Formula  Symmetry  System  Theory  EA [eV]
thortveitite (Sc$_2$Si$_2$O$_7$)  C2/m, #12  (110) slab, top layer 2 O, then Sc, from the bulk band edges  r2SCAN  3.0
Mn(SeO3)2  P21/c  (001) surface, ending in half a plane of Mn over O, from the bulk band edges  r²SCAN+U  6.2
CaNiP2O7  P-1  (001) surface, ending in half a plane of O over half a plane of O and Ca, from the bulk band edges  r²SCAN+U  4.3
BaSi6N8  Imm2  (110) surface, ending in half a plane of Ba over N, from the bulk band edges  r2SCAN  0.5
triclinic Bi$_2$AgF$_{12}$  P-1, #2  (001) slab, top layer F, then F and BiF, from the bulk band edges  HSE06  8.2
MnTaO4  P2/c  (011) surface, ending in O over Mn, from the bulk band edges  HSE06  4.5
orthorhombic AgPS  Pnma, #62  (010) slab, top layer AgPS, then AgPS, from the bulk band edges  r2SCAN  4.8
triclinic SrLiP$_3$O$_9$  P-1, #2  (011) slab, top layer Li, then a half layer of O, SrO and O, from the bulk band edges  HSE06  -0.1
orthorhombic KNH$_2$SO$_3$  Pbcm, #57  (011) slab, top layer H, then N, H (out of HO), O (out of HO), O, S, O and 2 K, from the bulk band edges  r2SCAN  0.3
rock-salt RbF  Fm-3m, #225  (110) slab, top layer a half layer of RbF, then RbF, from the bulk band edges  r2SCAN  -0.1
tetragonal ordered BeSn$_{0.5}$Si$_{0.5}$As$_2$  I-4, #82  (110) slab, top layer As, then BeSi, from the bulk band edges  r2SCAN  4.3
orthorhombic TiSr$_2$BaO$_5$  Immm, #71  (012) slab, top layer Sr, then BaTiO$_5$, from the bulk band edges  r2SCAN  1.3
cubic AgLi$_2$Sb  F-43m, #216  (331) slab, top layer a half layer of Li, then Li and Sb, from the bulk band edges  HSE06  2.6
monoclinic MgSrB$_2$O$_5$  P2$_1$/c, #14  (10-1) slab, top layer O, then a half layer of B$_4$O$_4$, O, O and Mg, from the bulk band edges  r2SCAN  1.6
β-SeO$_2$  -  (110) slab, top layer O, then SeO, from the bulk band edges  HSE06  3.3
triclinic C$_2$H$_6$K$_3$O$_8$P  P-1, #2  (100) slab, top layer a half layer of O, then H, from the bulk band edges  HSE06  -0.1